First-principles data

formula	symmetry	case	theory	remark	result
cubic SnRuNb₆	Pm3̄, #200	-	HSEsol	-	density of states within about 0.2 eV of the Fermi level 0.530 states/eV per atom
antiperovskite AlTi₃C	-	-1.2% equibiaxial strain in (001)	r2SCAN	-	density of states within about 0.2 eV of the Fermi level 0.559 states/eV per atom; energy relative to the unstrained cell 5.112 meV/atom; mean in-plane stress, positive in tension -4.832 GPa
orthorhombic SnAgCuBaGe	Imm2, #44	-	HSEsol	-	density of states within about 0.2 eV of the Fermi level 0.306 states/eV per atom
tetragonal Ru₂YSrSi₂	P4mm, #99	cell parameters taken from LaYRu₂Si₂	BEEF-vdW	-	density of states within about 0.2 eV of the Fermi level 0.737 states/eV per atom
tetragonal ZnPd₃Ag₂	P4/mmm, #123	-	optB86b-vdW	-	density of states within about 0.2 eV of the Fermi level 0.323 states/eV per atom
hexagonal Hg₂Ca₂SiGe	P6̄m2, #187	-	WC	-	density of states within about 0.2 eV of the Fermi level 0.196 states/eV per atom
trigonal SnAuAs	P3m1, #156	-	r2SCAN+rVV10	-	density of states within about 0.2 eV of the Fermi level 0.449 states/eV per atom; mean Fermi velocity 9.667 10⁵ m/s
trigonal PtRu	P3̄m1, #164	cell parameters taken from RuNi	r2SCAN+rVV10	-	density of states within about 0.2 eV of the Fermi level 1.025 states/eV per atom; mean Fermi velocity 4.313 10⁵ m/s
VMo2NbC4	Cmmm	-	r2SCAN	-	density of states within about 0.2 eV of the Fermi level 0.504 states/eV per atom
TaRuPt4	F-43m	on the lattice of TaRuNi4	r2SCAN	-	density of states within about 0.2 eV of the Fermi level 0.699 states/eV per atom
tetragonal CuAgAuPd	P4mm, #99	-	HSE06	-	density of states within about 0.2 eV of the Fermi level 0.216 states/eV per atom; mean Fermi velocity 11.36 10⁵ m/s; shear modulus (Hill average) 35.92 GPa; Young's modulus (Hill average) 98.67 GPa; elastic constant C11 176.4 GPa; elastic constant C12 89.96 GPa
Ti2AlSb3	P-4m2	-	PBEsol	-	density of states within about 0.2 eV of the Fermi level 0.482 states/eV per atom; shear modulus (Hill average) 74.88 GPa; Young's modulus (Hill average) 180.2 GPa; elastic constant C11 184.2 GPa; elastic constant C12 72.98 GPa; elastic constant C13 49.92 GPa
RuAgZn2	Fm-3m	-	HSE06	-	density of states within about 0.2 eV of the Fermi level 0.253 states/eV per atom; mean Fermi velocity 7.231 10⁵ m/s; shear modulus (Hill average) 66.01 GPa; Young's modulus (Hill average) 172.5 GPa; elastic constant C11 202.0 GPa; elastic constant C12 122.3 GPa
tetragonal FeMn₂Ta₃	P4/mmm, #123	cell parameters taken from V₃Mn₂Fe	PBEsol	-	density of states within about 0.2 eV of the Fermi level 0.512 states/eV per atom; spin polarisation near the Fermi level 19.81 %; largest spin moment on one atom 0.386 μB
WPt2Cu	P4/mmm	-	LDA	-	density of states within about 0.2 eV of the Fermi level 0.448 states/eV per atom; mean Fermi velocity 5.624 10⁵ m/s
ScIr2Al3	P6/mmm	-	HSE06	-	density of states within about 0.2 eV of the Fermi level 0.458 states/eV per atom
tetragonal InRhIrTi	I4̄m2, #119	-	PBEsol	-	density of states within about 0.2 eV of the Fermi level 0.301 states/eV per atom; mean Fermi velocity 6.320 10⁵ m/s; shear modulus (Hill average) 90.85 GPa; Young's modulus (Hill average) 239.1 GPa; elastic constant C11 294.7 GPa; elastic constant C12 167.4 GPa
tetragonal CuSbSn	P4/nmm, #129	-	r2SCAN+rVV10	doubtful	density of states within about 0.2 eV of the Fermi level 0.275 states/eV per atom
VGa	Cmcm	on the lattice of TaGa	r2SCAN	-	density of states within about 0.2 eV of the Fermi level 0.475 states/eV per atom; mean Fermi velocity 2.397 10⁵ m/s
Mg4Zn3Ga	P4/mmm	-	HSE06	-	density of states within about 0.2 eV of the Fermi level 0.275 states/eV per atom
rhombohedral MoZrC₂	R3m, #160	-	HSE06	-	density of states within about 0.2 eV of the Fermi level 0.052 states/eV per atom
rhombohedral SnCu₂Sb	R3m, #160	-	r2SCAN	-	density of states within about 0.2 eV of the Fermi level 0.399 states/eV per atom; mean Fermi velocity 9.512 10⁵ m/s; Drude plasma energy (mean over directions) 7.283 eV; Drude plasma energy (in the basal plane) 7.006 eV; Drude plasma energy (along c) 7.807 eV; resistivity times mean free path, ρλ (mean over directions) 9.522 10⁻¹⁶ Ω m²
orthorhombic Al₅Ir	Pmmm, #47	under biaxial strain of +2.4% in the (010) plane, other dimensions fixed	rev-vdW-DF2	-	density of states within about 0.2 eV of the Fermi level 0.370 states/eV per atom
rock-salt hafnium mononitride	-	+1% equibiaxial strain in (111)	LDA	-	density of states within about 0.2 eV of the Fermi level 0.292 states/eV per atom; mean Fermi velocity 11.10 10⁵ m/s; energy relative to the unstrained cell 3.362 meV/atom; mean in-plane stress, positive in tension 4.950 GPa
zinc-blende nickel mononitride	-	-	r2SCAN	-	density of states within about 0.2 eV of the Fermi level 0.871 states/eV per atom; mean Fermi velocity 5.092 10⁵ m/s
ScRh2Ni	P4/mmm	on the lattice of ScRh2Pt	r2SCAN	-	density of states within about 0.2 eV of the Fermi level 0.995 states/eV per atom; mean Fermi velocity 3.366 10⁵ m/s; spin polarisation near the Fermi level -10.46 %; largest spin moment on one atom 0.723 μB; Drude plasma energy (mean over directions) 5.039 eV; Drude plasma energy (in the basal plane) 5.057 eV
Heusler AlRu₂Ta	-	-	BLYP	-	density of states within about 0.2 eV of the Fermi level 0.031 states/eV per atom
trigonal Zn₂Co₂Ge	P3̄m1, #164	-	PBEsol	-	density of states within about 0.2 eV of the Fermi level 0.615 states/eV per atom
BaSnTe	P-6m2	-	PBEsol	-	density of states within about 0.2 eV of the Fermi level 0.546 states/eV per atom; mean Fermi velocity 5.899 10⁵ m/s; Drude plasma energy (mean over directions) 4.262 eV; Drude plasma energy (in the basal plane) 4.221 eV; Drude plasma energy (along c) 4.342 eV; resistivity times mean free path, ρλ (mean over directions) 18.53 10⁻¹⁶ Ω m²
BaIr2Cu	R3m	-3.6% biaxial strain in the (0001) plane	HSE12s+SOC	-	density of states within about 0.2 eV of the Fermi level 0.710 states/eV per atom; mean Fermi velocity 3.552 10⁵ m/s; energy relative to the unstrained cell 64.38 meV/atom; mean in-plane stress, positive in tension -13.45 GPa
orthorhombic Nb₃HfCN₃	Amm2, #38	-	PBEsol	-	density of states within about 0.2 eV of the Fermi level 0.332 states/eV per atom; shear modulus (Hill average) 174.9 GPa; Young's modulus (Hill average) 440.1 GPa; Poisson's ratio (Hill average) 0.258; longitudinal speed of sound in a polycrystal 7.423 km/s; transverse speed of sound in a polycrystal 4.241 km/s
cubic Nb₃Sb	Pm3̄n, #223	+2.4% equibiaxial strain in (110)	HSE06	-	density of states within about 0.2 eV of the Fermi level 0.320 states/eV per atom; energy relative to the unstrained cell 20.70 meV/atom; mean in-plane stress, positive in tension 7.206 GPa